| crystal | space group | system | theory | remark | formation energy per atom [eV/atom] |
|---|---|---|---|---|---|
| BaSrHf2O6 | R3m | - | MACE-MPA-0+D3(BJ) (machine-learned potential) | doubtful | -3.61 |
| MgZnO2 | R-3m | - | revPBE | doubtful: it includes the strain energy of another functional's geometry | -1.85 |
| ReCoSi2 | P2_1 | - | PBE | doubtful: it includes the strain energy of another functional's geometry | -0.38 |
| NbSnO4 | Cmmm | - | PBEsol | - | -2.19 |
| In2GaBSb4 | R3m | - | PBE | - | 0.19 |
| HfGe2SiO8 | P2/m | - | PBEsol | - | -2.43 |
| Ba2LaPO6 | Fm-3m | - | r²SCAN | doubtful: it includes the strain energy of another functional's geometry | -2.99 |
| IrRu2NiAl4 | Pmm2 | - | PBE | doubtful: it includes the strain energy of another functional's geometry | -0.74 |
| PbCaHfSnO6 | F-43m | - | LAK | doubtful: it includes the strain energy of another functional's geometry | -2.68 |
| Sn2HfTiO6 | I4mm | - | r²SCAN | - | -2.54 |
| HfZrRuN3 | P2_1/m | - | revPBE | - | -1.09 |
| Hf2SnSiO8 | Immm | - | PBE | - | -2.74 |
| Ti5Sn3 | P63/mcm | - | MS2 | doubtful: it includes the strain energy of another functional's geometry | -0.43 |
| YScTa2O8 | P2 | - | LDA | - | -3.61 |
| Ba2HgB2O6 | R-3m | - | PBE+D3(BJ) | doubtful: it includes the strain energy of another functional's geometry | -2.33 |
| YScInN3 | P3m1 | - | r²SCAN | - | -1.33 |
| PdAs2 | C2/c | - | optB88-vdW | - | -0.23 |
| Hf2SiO | R-3m | - | PBEsol | - | -1.31 |
| Sn2SSe | R-3m | - | PBE | - | -0.41 |
| AuAlSTe | R3m | - | PBE+D3(BJ) | - | -0.32 |
| TaMoSe4 | P-3m1 | - | vdW-DF | doubtful: it includes the strain energy of another functional's geometry | -0.59 |
| VWMo2S8 | P3m1 | - | PBE | doubtful: it includes the strain energy of another functional's geometry | -0.86 |
| GaSc3N4 | P-43m | - | PBE | - | -1.25 |
| CdSiCS | P3m1 | - | RPBE | - | 0.13 |
| Cs2FCl | R-3m | - | revPBE+D3(BJ) | - | -2.39 |
| Sc2GaAlO6 | Cm | - | PBEsol | - | -3.08 |
| LaBiAl2O6 | R32 | - | MACE-MPA-0 (machine-learned potential) | - | -2.83 |
| CoCdCr4O8 | F-43m | - | PBEsol | not the ground state | -1.67 |
| MgZn2O3 | P3m1 | ordered, space group P3m1, 17% unlike pairs | r²SCAN | - | -2.04 |
| Ba2ZrHfO6 | P4/mmm | - | PBE | - | -3.30 |
| Co3NiCu4 | C2 | - | PW91 | doubtful: it includes the strain energy of another functional's geometry | 0.15 |
| CuZn7O8 | Amm2 | - | PBEsol | - | -1.31 |